Computed values

- AuLaTe2 (space group Pc): MACE-MPA-0+D3(BJ) (machine-learned potential) E_f -0.8 eV per atom